First-principles data

- ordered W0.25Mo0.75 (P2/m): EAM (force field) isotropic shear modulus μ (Hill approximation) 132.5 GPa, E_VRH 344.9 GPa, Poisson's ratio νH in the Hill approximation 0.301, longitudinal acoustic velocity (polycrystalline average) 6.118 km s⁻¹, polycrystalline transverse sound velocity 3.265 km s⁻¹, θD^el 433.2 K
- GeTiCSn (P3m1): PET-OMat-S (machine-learned potential) isotropic shear modulus μ (Hill approximation) 26.60 GPa, E_VRH 72.00 GPa, single-crystal elastic constant C11 101.2 GPa, single-crystal elastic constant C12 59.09 GPa, single-crystal elastic constant C13 65.21 GPa, single-crystal elastic constant C33 187.6 GPa
- Ge3Si7 (R3m): PET-OMAD-S (machine-learned potential) isotropic shear modulus μ (Hill approximation) 46.72 GPa, E_VRH 117.5 GPa, single-crystal elastic constant C11 150.4 GPa, single-crystal elastic constant C12 50.79 GPa, single-crystal elastic constant C13 41.71 GPa, single-crystal elastic constant C33 157.9 GPa
- manganese zirconium titanium oxide (Mn2ZrTiO6) (R3): SevenNet-l3i5 (machine-learned potential) isotropic shear modulus μ (Hill approximation) 49.64 GPa, E_VRH 133.9 GPa, single-crystal elastic constant C11 252.3 GPa, single-crystal elastic constant C12 136.3 GPa, single-crystal elastic constant C13 95.18 GPa, single-crystal elastic constant C33 194.3 GPa
- Cd2SeS (P-4m2): r²SCAN+rVV10 isotropic shear modulus μ (Hill approximation) 15.20 GPa, E_VRH 41.94 GPa, single-crystal elastic constant C11 84.65 GPa, single-crystal elastic constant C12 37.84 GPa, single-crystal elastic constant C13 52.60 GPa
- HfSn2GeO8 (Pmmm): MACE-MPA-0 (machine-learned potential) isotropic shear modulus μ (Hill approximation) 91.93 GPa, E_VRH 236.9 GPa, Poisson's ratio νH in the Hill approximation 0.288, longitudinal acoustic velocity (polycrystalline average) 6.587 km s⁻¹, polycrystalline transverse sound velocity 3.592 km s⁻¹, θD^el 521.4 K
- rock-salt lead monoselenide (Fm-3m): PBE isotropic shear modulus μ (Hill approximation) 27.36 GPa, E_VRH 68.72 GPa, single-crystal elastic constant C11 116.0 GPa, single-crystal elastic constant C12 12.39 GPa, single-crystal elastic constant C44 17.32 GPa [experiment: shear modulus = 25.9 GPa (clausthalite), Young's modulus = 64.3 GPa (polycrystal, resonant ultrasound spectroscopy), C11 = 124 GPa (300 K), C12 = 19.3 GPa (rock salt, 298 K), C44 = 16.42 GPa (rock salt, 195.8 K)]
- Mg4ZrTiO8 (C2/m): rigid-ion Morse (force field) isotropic shear modulus μ (Hill approximation) 63.44 GPa, E_VRH 166.2 GPa, Poisson's ratio νH in the Hill approximation 0.310, longitudinal acoustic velocity (polycrystalline average) 7.837 km s⁻¹, polycrystalline transverse sound velocity 4.113 km s⁻¹, θD^el 606.3 K